Simulation summary

| formula | case | functional | remark | ¹⁷O QCC (C_Q) [MHz] | η (EFG) |
|---|---|---|---|---|---|
| non-crystalline InGaZnO4 formed by cooling at 3 kelvin per picosecond | O atom (bonded to 1 In, 1 Ga and 2 Zn at 1.92 to 2.13 Å), quenched sample no. 7, free of defects | DFT-r2SCAN | such values missed their lab check; a learned potential made the glass | -2.18 | 0.88 |